{"compound": "amorphous In-Ga-Zn-O (In:Ga:Zn = 2:1:3)", "system": "Zn atom (bonded to 4 O and 1 H; to 4 O without the defect; 1.92 Å from the defect) at interstitial H (charge -1; as H on metal; nearest metals Zn at 1.5 Å, Zn at 1.8 Å, Zn at 1.9 Å, Zn at 2.9 Å and Zn at 3.4 Å)", "method": "HSE06 on r2SCAN geometries", "remark": "such values missed their lab check; a learned potential made the glass; usually not the lowest form at this charge; includes a lasting rearrangement of the glass", "⁶⁷Zn C_Q [MHz]": 17.1}